DFT results

Within HSE06 on r²SCAN geometries, an In atom (bonded to 5 O at 2.05 to 2.18 Å) in amorphous indium-zinc oxide (2:1 In:Zn) (quenched structure 4, no defects) (remark: such values missed their lab check, which had only other elements; a learned potential made the glass) is found to have a quadrupole coupling C_Q of ¹¹⁵In of -144 MHz.

Within r2SCAN meta-GGA, an In atom (bonded to 5 O; 2.96 Å from the defect) at an O vacancy with one H 2.0 Å away (charge -1; as H on metal; the missing O was bonded to 3 In and 1 Zn; the metals nearest to the vacant site are Zn at 1.5 Å, In at 2.0 Å, In at 2.3 Å, In at 2.8 Å and In at 3.0 Å) in amorphous indium-zinc oxide (1:1 In:Zn) (remark: such values missed their lab check, which had only other elements; a learned potential made the glass; it may ionize in a larger cell; metals trap two of the electrons, and in HSE06 such forms are almost never as stable as charge +1) is found to have a quadrupole coupling C_Q of ¹¹⁵In of -83 MHz and a field-gradient asymmetry η of 0.34.

An In atom (bonded to 6 O at 2.11 to 2.42 Å) in a-InGaZnO (In:Ga:Zn = 3:2:1) (quenched structure 7, no defects) was studied in r2SCAN meta-GGA (remark: such values missed their lab check, which had only other elements; a learned potential made the glass), where its quadrupole coupling C_Q of ¹¹⁵In equals -103 MHz and its field-gradient asymmetry η equals 0.70.

An In atom (neighbours O at 2.13, 2.20, 2.23, 2.23, 2.28 and 2.39 Å; nearest metal Zn at 2.87 Å; 2.4 Å from the defect) at an O vacancy (charge +2; the missing O was bonded to 4 In; nearest metals In at 1.8 Å, In at 2.4 Å, In at 2.9 Å, In at 3.0 Å and Zn at 3.2 Å) in amorphous In-Zn oxide (In:Zn = 5:1) was studied in HSE06 on r²SCAN geometries (remark: such values missed their lab check, which had only other elements; a learned potential made the glass), where its quadrupole coupling C_Q of ¹¹⁵In equals -237 MHz and its field-gradient asymmetry η equals 0.43.

An In atom (bonded to 6 O at 2.13 to 2.49 Å) in amorphous indium-gallium oxide (3:1 In:Ga) (quenched structure 6, no defects) was studied in r2SCAN meta-GGA (remark: such values missed their lab check, which had only other elements; a learned potential made the glass), where its quadrupole coupling C_Q of ¹¹⁵In equals 242 MHz and its field-gradient asymmetry η equals 0.35.

An In atom (bonded to 5 O; 2.52 Å from the defect) at an O vacancy with one H 3.2 Å away (charge -1; as H on metal; the missing O was bonded to 1 In, 1 Ga and 2 Zn; the metals nearest to the vacant site are Ga at 1.5 Å, In at 1.9 Å, Zn at 2.2 Å, In at 3.0 Å and In at 3.6 Å) in amorphous In-Ga-Zn oxide (In:Ga:Zn = 2:1:2) was studied in LAK on r²SCAN geometries (remark: such values missed their lab check, which had only other elements; a learned potential made the glass; metals trap two of the electrons, and in HSE06 such forms are almost never as stable as charge +1; the sign means little, as η is near 1), where its quadrupole coupling C_Q of ¹¹⁵In equals -329 MHz.

An In atom (bonded to 5 O and 1 H; to 5 O without the defect; 2.01 Å from the defect) at an O vacancy holding one H (charge -1; as H on metal; the missing O was bonded to 1 In and 2 Ga; nearest metals Ga at 1.6 Å, In at 1.7 Å, Ga at 2.2 Å, Ga at 3.3 Å and In at 3.4 Å) in amorphous indium-gallium oxide (1:5 In:Ga) was studied in LAK on r²SCAN geometries (remark: such values missed their lab check, which had only other elements; a learned potential made the glass; metals trap two of the electrons, and in HSE06 such forms are almost never as stable as charge +1; includes a lasting rearrangement of the glass), where its quadrupole coupling C_Q of ¹¹⁵In equals 61 MHz.

Within r2SCAN meta-GGA, an In atom (bonded to 6 O at 2.08 to 2.59 Å) in a-InGaZnO (In:Ga:Zn = 2:1:3) (quenched structure 6, no defects) (remark: such values missed their lab check, which had only other elements; a learned potential made the glass; the sign means little, as η is near 1) is found to have a quadrupole coupling C_Q of ¹¹⁵In of 160 MHz and a field-gradient asymmetry η of 0.95.